r2SCAN+rVV10 predicts that the reaction SiHCl3(g) → SiCl3* + H* (dissociative adsorption; SiCl3 goes to the Si rest atom and H to the Si adatom) at an adatom and the nearest rest atom (bare Si and bare Si) on clean Si(111)-2×2 with adatoms (simulation box cross-sectional area: 1.54 nm2) has a length of the new Si-Si bond in the product of 2.34 Å and a post-reaction bond distance R(H-Si) of the newly formed bond of 1.50 Å.